Computed values

HSE06+D3(BJ)//r2SCAN+rVV10 predicts that single-atom C on monolayer h-BN (remark: not checked against measurements; the adatom is metastable, as it's lower once it enters or rearranges the surface) has a ΔE_ads from the free atom (negative = exothermic) of -1.005 eV. r2SCAN gives a Ga atom (bonded to 4 O; 2.25 Å from the defect) at interstitial H (charge +1; as a hydroxyl; nearest metals Ga at 2.3 Å, Ga at 2.5 Å, Ga at 2.5 Å, Ga at 2.7 Å and Ga at 3.2 Å) in amorphous In-Ga mixed oxide with a molar In-to-Ga ratio of 1:5 (remark: such values missed their lab check; a learned potential made the glass) a ⁷¹Ga QCC (C_Q) of -23.0 MHz and a quadrupole asymmetry parameter η of 0.46. HSE06 predicts that nickel in an interstitial position in alpha-Al2O3 (charge +3, spin 1/2, about Ci symmetry, nucleus: O with 1 Ni at 1.85 Å and 4 Al at 1.91 to 2.17 Å, 1.85 Å from the atom with the most spin, mean of 2 alike) has a p-orbital spin population in the atom's PAW sphere of -0.005 electrons. r2SCAN+rVV10 predicts that an O atom (in ClMoO2; bonded to Mo) of reacted MoO2Cl2 (split into ClMoO2 (on Ga and O) and Cl (on Ga)) on bare β-Ga2O3(010) (coverage 0.73 per nm²) (remark: the surface is metastable, as it has a lower form; other products may be lower) has an internuclear distance of the oxygen-molybdenum bond of 1.67 Å and a z − z(top heavy atom of the adsorbate-free surface) of 3.2 Å. PBEsol on HSE06 geometries gives gallium-site indium paired with gallium-site lithium in wurtzite GaN (charge 0, spin 1, about C1 symmetry, nucleus: Ga with 4 N at 1.92 to 1.95 Å, 1.95 Å from the atom with the most spin) an e²qQ/h for ⁶⁹Ga of 9.44 MHz and a net unpaired spin inside the atomic Voronoi polyhedron of -0.001 electrons. LC-ωPBE-D3(BJ)/SMD//B3LYP-D4 predicts that the aqueous cleavage of the Si-Si bond of SiH-Si at a corner of a ten-atom cage cut from silicon and capped with H, as on a (111) face (a cluster model of silicon) by OH⁻ with N(CH3)4⁺ (3 further explicit waters, etchant at 1 mol/L, its parts already together, associative path) (remark: this method missed its lab check) has a Gibbs free energy of the reactant complex relative to the separated reactants at 25 °C of 23.3 kJ mol⁻¹, a G(TS1) − G(separated reactants) for Si–O formation at 25 °C of 55.7 kJ mol⁻¹, a ΔG(INT1, adduct) at 25 °C relative to separated reactants of 38.7 kJ mol⁻¹, a Gibbs energy of the 2nd intermediate with respect to the infinitely separated reactants at 25 °C (bond ruptured, new group attached to the centre) of 42.2 kJ mol⁻¹, a free energy of the H-transfer transition state TS3 relative to the isolated reactants at 25 °C of 64.2 kJ mol⁻¹ and a ΔG of the product complex vs. separated reactants (25 °C) of -31.1 kJ mol⁻¹. r2SCAN-D4/SMD//B3LYP-D4 with no outer waters predicts that the aqueous conversion of [Zn(C2H8N2)3]²⁺ (octahedral, singlet, ligand bound by 6 amine N) to [Zn(C2H8N2)3(H2O)]²⁺ (octahedral, singlet, ligand bound by 5 amine N) (balanced by liquid water; ligand, in any protonation state: ethylenediamine) (remark: not checked against measurements) has a standard free energy change ΔG° at 25 °C of 24.5 kJ mol⁻¹. HISS predicts that defect complex V_O + 2 H near the heterointerface of a monoclinic HfO2(001) film on amorphous SiO2 (located in the monoclinic-phase HfO2, 0.2 Å off interface #1) (remark: one site in one model; a metastable level in HSE06; the passivant doesn't stay bonded at the defect; the defect moves or rebonds away from this site; a nearby site is lower; a lower state of another sort isn't counted; the same calculation in HSE06 missed its lab check) has a trap level E_t(+4/+3) above E_V of monoclinic HfO2 of 6.38 eV. RPBE on rescaled r2SCAN geometries predicts that the bound Br–vacancy pair, with the vacancy on the Ni site, in Ni3Al (Pm-3m) (remark: not checked against measurements; run without spin, though r2SCAN would give the crystal moments; the small cell strains the interstitial, raising its energy) has a log10 of the vacancy-to-host-atom ratio at which half of the bromine is trapped at 100 °C of -57.3, a log10 of the vacancy-to-host-atom ratio at which half of the bromine is trapped at 400 °C of -32.1 and a log10 of the vacancy-to-host-atom ratio at which half of the bromine is trapped at 800 °C of -20.5. r2SCAN gives an O atom (bonded to 3 In at 2.11 to 2.13 Å) in amorphous-phase In2O3 (no defects, quench #6) (remark: such values missed their lab check; a learned potential made the glass) an oxygen-17 quadrupolar coupling C_Q of 4.51 MHz and a quadrupole asymmetry parameter η of 0.49. HSE06 predicts that silicon-site hafnium paired with silicon-site hafnium in beta-Si3N4 (charge -1, spin 1/2, about C1 symmetry, nucleus: Si with 4 N at 1.67 to 1.76 Å, 2.99 Å from the atom with the most spin) has a net unpaired spin inside the atomic Voronoi polyhedron of 0.007 electrons, a spin-up minus spin-down s occupation in the atom's PAW sphere of 0.001 electrons, a p-orbital spin population in the atom's PAW sphere of 0.001 electrons and a d-orbital spin population in the atom's PAW sphere of 0.003 electrons. ωB97M-V//ωB97X-D3(BJ) gives the pre-reactive complex for the oxidative addition reaction RuCl2(CO)2 + CH3OH → RuH(CH3O)Cl2(CO)2 in the gas phase (spin multiplicity 1) (remark: not checked against measurements) an enthalpy at 298 K with respect to the infinitely separated reactants of -126.6 kJ mol⁻¹. LAK on r2SCAN geometries predicts that a Ga atom (with a share of the trapped electrons; neighbours O at 1.84, 1.84 and 1.87 Å; nearest metal Ga at 2.40 Å; 1.68 Å from the defect) at an O vacancy (charge 0; the missing O was bonded to 2 Ga and 1 Zn; nearest metals Ga at 1.6 Å, Ga at 1.7 Å, Zn at 2.6 Å, Ga at 3.0 Å and Ga at 3.3 Å) in amorphous Ga-Zn mixed oxide with a molar Ga-to-Zn ratio of 5:1 (remark: such values missed their lab check; a learned potential made the glass) has a ⁷¹Ga QCC (C_Q) of -13.6 MHz and a quadrupole asymmetry parameter η of 0.36. RPBE//rev-vdW-DF2 predicts that Ir(CH2CHCH2)(CO)3* + O* -> Ir(CH2CHCH)(CO)3* + OH* on Ir (100) (remark: this method puts whole depositions too far uphill) has a reaction energy E_rxn, non-interacting separate adsorbates of -0.45 eV. r2SCAN+rVV10 with HSE06 band edges predicts that manganese in an interstitial position in GeAsSe (Pnna) (remark: a lower state may be missing) has a maximum stable charge state of 2 e. rev-vdW-DF2 gives the band of the symmetric Zr-O stretch of OH bonded to Hf and two Zr (one mode per cell) at the reacting site after the step O-H* + HfCl4 → O-HfCl3* + HCl on hydroxylated (001) face of monoclinic-phase ZrO2 with bridge-bonded OH at an areal density of 7.5 nm⁻² (1.1 nm² surface cell) (remark: not checked against measurements; the product may have lower forms; less sure, as it couples to atoms that were held) a per-cell infrared absorption intensity for light polarized normal to the surface of 11 km/mol. r2SCAN+rVV10 gives a shorted capacitor of wurtzite Zn0.67Mg0.33O (0001) between N-ended ZrN(111) electrodes (8 cation planes thick, ordered alloy with zigzag chains of the rarer cation, rock-salt ZrN strained to fit the film, abrupt single-domain model) (remark: this method missed its lab check; an electrode reconstructed; a band edge is near the Fermi level in r2SCAN+rVV10, so carriers may spill into the film; includes any change in the interface's bonding) a Δφ_Bn on switching P from pointing toward the electrode to pointing away from it of 0.63 eV and an effective charge-screening length l_eff of 0.035 Å. HSE06 on r2SCAN geometries gives a Ga atom (bonded to 6 O at 1.87 to 2.17 Å) in amorphous In-Ga mixed oxide with a molar In-to-Ga ratio of 3:1 (no defects, quench #5) (remark: such values missed their lab check; a learned potential made the glass) a ⁷¹Ga QCC (C_Q) of 13.8 MHz. optB88-vdW//rev-vdW-DF2 predicts that Mo(CH2CHCHCH2)3* + O* -> Mo(CH2CHCHCH2)2(CH2CHCCH2)* + OH* on Mo (110) (remark: the same calculation in rev-vdW-DF2 missed its lab check; the barrier may be far too high, as the path may not begin at the reactant's lowest pose) has a reaction barrier referenced to the separately adsorbed reactants of 2.43 eV. rev-vdW-DF2//r2SCAN+rVV10 predicts that the reaction O-SnCl3* + H2O → O-SnCl2(OH)* + HCl (co-reactant's ligand exchange; following O-H* + SnCl4 → O-SnCl3* + HCl; the grafted Sn is bonded to one O of the surface) on α-cristobalite SiO2(101) with a single-silanol surface concentration of 4.9 × 10¹⁴ cm⁻² (cell area 1.63 nm²) (remark: not checked against measurements) has an initial-state adsorption energy ΔE_ads (negative if energetically favourable) of -0.97 eV, an E(separated products) − E(separated reactants) of 0.33 eV, a ΔE_rxn from separated reactants to products still adsorbed on the surface of -0.14 eV and a desorption energy E_des of the gaseous product of 0.47 eV. PBEsol predicts that amorphous Mo60Si15O25 (melt-quenched) (remark: a learned potential made the glass) has a minimum Si–Si pair distance r_min of 2.43 Å, a shortest d(Si–O) of 1.60 Å, a shortest d(Si–Mo) of 2.31 Å, a minimum O–O pair distance r_min of 2.24 Å, a shortest d(O–Mo) of 1.90 Å and a minimum Mo–Mo pair distance r_min of 2.27 Å. PBEsol ΔSCF on r2SCAN+rVV10 geometries gives a surface Pt atom (bonded to 9 Pt, and to C and Co of the adsorbate; 0.3 Å above the adsorbate-free surface's top heavy atom) beside the adsorbed product of the step CoCp(CO)2 → Co(C5H5)(CO)* + CO* on bare Pt(111) (coverage 0.94 per nm²) (remark: its lab check passed, but had no case like this; not fully relaxed in its magnetic state; the product may have lower forms) a Pt 4f7/2 core-level binding energy relative to E_F (calibrated against one experimental peak) of 71.52 eV and a ΔE_B(Pt 4f7/2) relative to the substrate line of 0.45 eV. rev-vdW-DF2 gives an ordered monolayer of the phosphonic acid C10H6F17O3P (R-PO(OH)2 → RPO3H* + H*, R = 1H,1H,2H,2H-perfluorodecyl, H* on a surface anion) on bare rutile GeO2(110) (3.74 molecules per nm², 2 per cell) (remark: not checked against measurements; sensitive to the slab's thickness; a proton has passed between the heads, so the equation gives their average form) a grafting energy per molecule from the vapour onto the ungrafted surface (favourable when negative) of -3.15 eV and an area-normalized reaction energy with respect to the uncoated substrate and the vapor (negative values favorable) of -11.8 eV/nm². HSE06 predicts that aluminum-site titanium paired with aluminum-site yttrium in wurtzite AlN (P63mc) (charge 0, spin 1/2, about Cs symmetry, nucleus: Al with 4 N at 1.87 to 1.90 Å, 3.17 Å from the atom with the most spin, mean of 2 alike) (remark: the isotropic part lacks core polarization) has a principal ²⁷Al hyperfine coupling of smallest magnitude of 12.6 MHz, an aluminum-27 A-tensor principal value ranked second by magnitude of 13.0 MHz and a largest-magnitude principal component of A(²⁷Al) of 16.3 MHz.